{"formula": "Zn4CdMgSe6", "sg": "P3m1, #156", "xc": "HSE06 hybrid DFT", "formation enthalpy [eV per atom]": -0.93}
{"formula": "Ga2SSe2", "sg": "Cc, #9", "xc": "r2SCAN meta-GGA", "lowest zone-center optical phonon frequency (negative if imaginary) [1/cm]": 61.41}
{"formula": "Sn4Ge2S3Te3", "sg": "P2/m, #10", "case": "at 3 GPa", "xc": "HSE06 hybrid DFT", "calculated E_gap [eV]": 0.00}
{"formula": "CoO", "sg": "P63mc", "xc": "r2SCAN meta-GGA", "remark": "not the ground state", "magnetic moment per atom [μB per atom]": 1.50}
{"formula": "Sn4TeS7", "sg": "P3m1", "case": "-1.5% biaxial strain in the (0001) plane", "xc": "HISS", "calculated E_gap [eV]": 1.60}
{"formula": "Y2CI2", "sg": "P-3m1, #164", "xc": "SevenNet-l3i5+D3(BJ) (machine-learned potential)", "cell volume per atom [A^3/atom]": 26.3}
{"formula": "CoPt2Ni8", "sg": "C2/m", "case": "+1% biaxial strain in the (010) plane, other dimensions held", "xc": "HISS", "electronic DOS in a window of about ±0.4 eV centered on the Fermi energy [states/eV per atom]": 0.274, "degree of spin polarisation around EF [%]": -24.56, "maximum spin magnetic moment on a single atom [μB]": 2.391}
{"formula": "GaZnF5", "sg": "Immm, #71", "case": "+3% uniaxial deformation along [100]", "xc": "GLLB-SC", "calculated E_gap [eV]": 7.30}
{"formula": "TaZr4N4", "sg": "I4/m, #87", "case": "under biaxial strain of +3% in the (001) plane", "xc": "BEEF-vdW", "calculated E_gap [eV]": 0.00}
{"formula": "Ga3IrCe", "sg": "I4mm, #107", "xc": "DFT (PBEsol)", "cell volume per atom [A^3/atom]": 18.6}
{"formula": "CuPdV2", "sg": "P4/mmm, #123", "case": "under +3% shear between [001] and [110]", "xc": "HSE06 hybrid DFT", "calculated E_gap [eV]": 0.00}
{"formula": "Nb2SnCa3O9", "sg": "P-3m1, #164", "xc": "DFT (PBEsol)", "remark": "without LO-TO splitting", "top zone-centre optical mode [1/cm]": 817}
{"formula": "BiRu2O6", "sg": "P-31m, #162", "case": "under biaxial strain of +2% in the (0001) plane", "xc": "r2SCAN meta-GGA", "out-of-plane strain ε⊥ for the (0001) orientation [%]": -3.123}
{"formula": "Nb2Mo2AgCu3", "sg": "P4mm", "xc": "SG4", "electronic DOS in a window of about ±0.2 eV centered on the Fermi energy [states/eV per atom]": 0.793}
{"formula": "Cs3RbIr2Cl2Br10", "sg": "Pmm2", "case": "at 4 GPa", "xc": "r2SCAN meta-GGA", "magnetic moment per atom [μB per atom]": 0.11}
{"formula": "Mn3AlB4", "sg": "Pmmm", "case": "+1% biaxial strain in the (001) plane", "xc": "SevenNet-l3i5 (machine-learned potential)", "remark": "doubtful: it relaxed to a cell whose proportions differ from the given one's by over 8%", "ΔE vs. the undeformed cell [meV/atom]": 2.008, "direction-averaged in-plane stress σip (positive for tension) [GPa]": 3.706}
{"formula": "C10H6Cl2N2S2", "sg": "P-1, #2", "case": "at 1 GPa", "xc": "r²SCAN+D3(BJ)", "remark": "doubtful", "hole eff. mass (directional harmonic avg.) [m_0]": 4.580}
{"formula": "Ru2La2MgLiSi4", "sg": "C222, #21", "case": "under biaxial strain of +3% in the (001) plane", "xc": "DFT-LDA", "electronic DOS in a window of about ±0.2 eV centered on the Fermi energy [states/eV per atom]": 0.799}
{"formula": "Heusler GaRu2Ti", "sg": "Fm-3m, #225", "xc": "r2SCAN meta-GGA", "electronic DOS in a window of about ±0.2 eV centered on the Fermi energy [states/eV per atom]": 0.823, "mean Fermi velocity ⟨vF⟩ [10⁵ m/s]": 3.459, "Hill shear modulus [GPa]": 99.94, "VRH-averaged elastic modulus E [GPa]": 262.2, "single-crystal elastic constant C11 [GPa]": 345.1, "single-crystal elastic constant C12 [GPa]": 175.3}
{"formula": "TaW2SiMo2", "sg": "I4/mmm, #139", "xc": "r2SCAN meta-GGA", "electronic DOS in a window of about ±0.4 eV centered on the Fermi energy [states/eV per atom]": 0.658}
{"formula": "Au6PtAg", "sg": "I4/mmm, #139", "case": "under biaxial strain of +0.75% in the (110) plane", "xc": "OFR2", "remark": "doubtful", "electronic DOS in a window of about ±0.2 eV centered on the Fermi energy [states/eV per atom]": 0.307}
{"formula": "SrCu3InSe4", "sg": "Ama2", "xc": "PBE0", "calculated E_gap [eV]": 2.20}
{"formula": "Mo2Lu2C3", "sg": "C2/m, #12", "xc": "DFT (PBEsol)", "R(589 nm) [%]": 48.88, "real part of the complex refractive index at 589 nm": 3.401, "k (589 nm)": 2.691, "real part of the complex refractive index at 193 nm": 2.029, "k (193 nm)": 2.115}
{"formula": "Bi2Rb", "sg": "Fd-3m, #227", "xc": "r2SCAN meta-GGA", "bulk modulus K [GPa]": 33}